Computed values

crystal & space group & method & result & experiment \\
\hline
Ga$_5$CoTi & #123 & r²SCAN+rVV10 & ρ 7.32 g/cm³; energy relative to competing phases -6 meV per atom; E$_{coh}$ 3.92 eV per atom; DOS at the Fermi level 0.35 per eV per atom & - \\
Ti$_3$O$_{13}$P$_3$ & #11 & DFT (r2SCAN) & ρ 2.99 g/cm³; energy relative to competing phases 37 meV per atom; E$_{coh}$ 6.01 eV per atom & - \\
MoNb$_2$O$_6$ & #162 & r²SCAN+rVV10 & ρ 6.02 g/cm³; energy relative to competing phases 115 meV per atom; E$_{coh}$ 6.60 eV per atom & - \\
MgVO2 & I41/amd & r²SCAN+U & ρ 4.58 g/cm³; energy relative to competing phases 9 meV per atom & - \\
BiPd$_5$Se & #123 & DFT (r2SCAN) & ρ 11.13 g/cm³; energy relative to competing phases 46 meV per atom; E$_{coh}$ 3.82 eV per atom; DOS at the Fermi level 0.58 per eV per atom & - \\
Ti$_2$MnMgO$_6$ & #146 & r²SCAN+U & ρ 4.26 g/cm³; energy relative to competing phases 3 meV per atom & - \\
Sc$_7$As$_3$ & #140 & DFT (r2SCAN) & ρ 4.29 g/cm³; energy relative to competing phases -1 meV per atom; E$_{coh}$ 4.68 eV per atom; DOS at the Fermi level 0.71 per eV per atom & density = 4.31 g/cm³ (tetragonal, X-ray density, X-ray diffraction) \\
NaMgAs & P4/nmm & r²SCAN+rVV10 & ρ 2.99 g/cm³; energy relative to competing phases -96 meV per atom; E$_{coh}$ 2.79 eV per atom & - \\